{"compound": "amorphous SiO2 with 4.1 OH per nm²", "system": "tricarbonyl(2,3-dimethylbutadiene)ruthenium adsorbed on a full inhibitor layer of (dimethylamino)trimethylsilane (bound by SiMe3(NMe2) + H* → SiC3H9* + C2H7N; 2.8 per nm²), 1.45 nm² cell, gas at 10 Pa", "method": "transition-state theory on HSE06-D3(BJ)//r²SCAN+rVV10", "remark": "not checked against measurements; one patch of a glass that a learned potential made; the slab has a lower form; with estimated vibrations", "log10 of the equilibrium fractional coverage by the intact molecule, ignoring reactions (250 °C)": -9.5}